Simulation summary

r²SCAN gives tin(IV) selenide (Fd-3m) a crystallographic density Dx of 5.62 g cm⁻³, an E_hull (compound itself excluded from the hull) of 6 meV per atom and an atomization energy per atom of 3.19 eV per atom. As measured, SnSe2 (P-3m1) has a cohesive energy of 3.03 eV per atom (heats of formation). As measured, SnSe2 (trigonal, P-3m1) has a density of 6.01 g/cm³.

r2SCAN+rVV10 predicts that Ba2GeTe2Se2 (P21/m) has a crystallographic density Dx of 5.30 g cm⁻³, an E_hull (compound itself excluded from the hull) of 76 meV per atom and an atomization energy per atom of 4.08 eV per atom.

r2SCAN+rVV10 predicts that Y2CTe (P63/mmc) has a crystallographic density Dx of 5.91 g cm⁻³, an E_hull (compound itself excluded from the hull) of -40 meV per atom, an atomization energy per atom of 5.83 eV per atom and a Fermi-level density of states of 0.09 per eV per atom.

r2SCAN+U gives BaCuO2(O2) (P-1) a crystallographic density Dx of 4.89 g cm⁻³ and an E_hull (compound itself excluded from the hull) of 54 meV per atom.

PBEsol predicts that Zr4TaC4 (I4/m) has a crystallographic density Dx of 8.02 g cm⁻³ and a Fermi-level density of states of 0.54 per eV per atom.

r²SCAN gives spinel magnesium cobaltite a crystallographic density Dx of 5.19 g cm⁻³, an E_hull (compound itself excluded from the hull) of -30 meV per atom and an atomization energy per atom of 5.03 eV per atom.

PBEsol predicts that Pr5Os2Ag (I4/mcm) has a crystallographic density Dx of 9.32 g cm⁻³, an E_hull (compound itself excluded from the hull) of 5 meV per atom and a Fermi-level density of states of 0.88 per eV per atom.

r2SCAN+rVV10 gives In3AsS2 (Pmn21) a crystallographic density Dx of 4.71 g cm⁻³, an E_hull (compound itself excluded from the hull) of 61 meV per atom and an atomization energy per atom of 3.39 eV per atom.

r²SCAN gives Ca3YPd4 (Pm) a crystallographic density Dx of 5.74 g cm⁻³, an E_hull (compound itself excluded from the hull) of -9 meV per atom, an atomization energy per atom of 4.09 eV per atom and a Fermi-level density of states of 0.33 per eV per atom.

r²SCAN gives TbNbRu2 (Fm-3m) a crystallographic density Dx of 10.85 g cm⁻³, an E_hull (compound itself excluded from the hull) of 68 meV per atom and a Fermi-level density of states of 0.19 per eV per atom.

r2SCAN+rVV10 predicts that Sc4GaTe3 (P2/c) has a crystallographic density Dx of 5.39 g cm⁻³, an E_hull (compound itself excluded from the hull) of 27 meV per atom, an atomization energy per atom of 4.61 eV per atom and a Fermi-level density of states of 0.36 per eV per atom.

r²SCAN predicts that CaCu10Zn2 (Fmmm) has a crystallographic density Dx of 7.73 g cm⁻³, an E_hull (compound itself excluded from the hull) of 38 meV per atom, an atomization energy per atom of 3.44 eV per atom and a Fermi-level density of states of 0.32 per eV per atom.